{"compound": "gaseous CoH2F", "system": "name: fluorodihydridocobalt", "method": "B2GP-PLYP-D3(BJ)//ωB97X-D3(BJ)", "remark": "a ground state's spin is unsure; a species has a lower, rearranged form", "electronic energy of the quintet relative to the singlet [eV]": 0.27}
{"compound": "gaseous MnI(CO)3", "system": "name: tricarbonyliodomanganese", "method": "PBE0-D3(BJ)//ωB97X-D3(BJ)", "remark": "a ground state's spin is unsure", "electronic energy of the quintet relative to the singlet [eV]": 0.18, "S–T gap E_triplet − E_singlet (without ZPVE) [eV]": 0.25}
{"compound": "gaseous FeBr2(CO)4", "system": "name: dibromotetracarbonyliron", "method": "B2GP-PLYP-D3(BJ)//ωB97X-D3(BJ)", "electronic energy of the quintet relative to the singlet [eV]": 1.13}
{"compound": "gaseous Mn(EtCp)2⁻", "system": "singlet, anion of: bis(ethylcyclopentadienyl)manganese", "method": "PBE0-D3(BJ)//ωB97X-D3(BJ)", "electronic energy of the quintet relative to the singlet [eV]": 0.30}
{"compound": "gaseous RuO(OH)⁻", "system": "singlet, anion of: hydroxooxoruthenium", "method": "PBE0-D3(BJ)//ωB97X-D3(BJ)", "remark": "a ground state's spin is unsure", "electronic energy of the quintet relative to the singlet [eV]": -0.03, "S–T gap E_triplet − E_singlet (without ZPVE) [eV]": 0.04}
{"compound": "gaseous Cr(CO)4", "system": "name: tetracarbonylchromium", "method": "B2GP-PLYP-D3(BJ)//ωB97X-D3(BJ)", "electronic energy of the quintet relative to the singlet [eV]": 1.63}
{"compound": "gaseous FeBr(CO)4⁺", "system": "singlet, cation of: bromotetracarbonyliron", "method": "ωB97M-V//ωB97X-D3(BJ)", "remark": "a ground state's spin is unsure", "electronic energy of the quintet relative to the singlet [eV]": 0.13, "S–T gap E_triplet − E_singlet (without ZPVE) [eV]": 0.25}